At the hybrid DFT (HSE06) level, orthorhombic KAuO₂ (Cmcm) shows a static relative permittivity of 6.2.
At the a calculation of effective masses (r2SCAN on HSE06's structure, without spin-orbit coupling) level, NiAs-type BaO (P63/mmc) shows a smallest principal effective mass of holes of 1.591 m0, a maximum eigenvalue of the hole effective-mass tensor of 1.836 m0 and a splitting between the top two valence bands at the VBM of 0.87 eV.